First-principles data

GeS on WSi2N4
functional: r2SCAN+rVV10 with HSE06 band edges
remark: this method failed a lab check: barrier for holes
valence-band offset (bottom layer minus the top layer): -0.272 eV

FeZn13 [C2/m, #12]
functional: r2SCAN + spin-orbit coupling
orbital magnetic moment of iron with spins along the b axis: 0.050 μ_B
m_orb(Fe) for M ∥ [−0.22 0 1]: 0.054 μ_B